1. clean W(100), one impact of a neutral 25 eV He atom, incident along the normal, on a line that passes 1.41 Å from W at the top and 1.74 Å from W at the top, slab at 0 K: r2SCAN molecular dynamics (remark: one trajectory, not a mean) peak depth of the impinging He relative to the slab's highest atom (negative on the vacuum side) 0.92 Å, distance of closest approach between the projectile and any W atom 1.07 Å, largest kinetic energy acquired by a recoiling W atom of the target 1.55 eV